Calculated properties

* orthorhombic BiIrWO6 in Pna21, Nb_W: the study of a defect (r²SCAN, against HSE06's band edges, with one trapped carrier's self-interaction removed) E_peak of the acceptor emission 1.83 eV, classical capture barrier 3.09 eV